Simulation summary

When N incorporated on the O sublattice in B1 zinc(II) oxide (x_N = 6.25%) is calculated with r²SCAN, the lattice constant a is 4.276 Å, the mean distance from the doped site to its 6 nearest neighbours is 2.096 Å and the change in volume per atom is -0.167 %.